Calculated properties

AlB2-type HfB2, vanadium-for-hafnium substitution, 1 of 8 replaced; LAK; density of states within about 0.4 eV of the Fermi level 0.156 states/eV per atom
rocksalt EuO; DFT-PBE (remark: doubtful); density of states within about 0.4 eV of the Fermi level 0.791 states/eV per atom; spin polarisation near the Fermi level 82.94 %
Pt3S2Se4 (space group P-3m1, #164), Rh(Pt) center (next to 6 Se), 1 of 12 replaced; DFT-PBE; density of states within about 0.4 eV of the Fermi level 0.199 states/eV per atom
Pt3TeS3Se2 (space group Cm, #8), neutral V(Se) center (site 2 of 2), 27-atom simulation cell; r²SCAN+rVV10; density of states within about 0.4 eV of the Fermi level 0.265 states/eV per atom
1T-TiSe2, -3.6% biaxial strain in the (0001) plane; GFN1-xTB (tight binding) (remark: doubtful: it relaxed to a cell whose proportions differ from the given one's by over 8%); density of states within about 0.4 eV of the Fermi level 0.716 states/eV per atom
ZrOsP (space group P-62m, #189); DFT-PBEsol; density of states within about 0.4 eV of the Fermi level 0.469 states/eV per atom
La2FeAlO6 (space group R-3, #148); DFT-PBEsol (remark: doubtful); density of states within about 0.4 eV of the Fermi level 0.343 states/eV per atom; spin polarisation near the Fermi level -95.79 %
Si6C5Ge (space group P1, #1), neutral Ge(C) center (site 1 of 5), 24-atom simulation cell; PBE+D3(BJ); density of states within about 0.4 eV of the Fermi level 0.118 states/eV per atom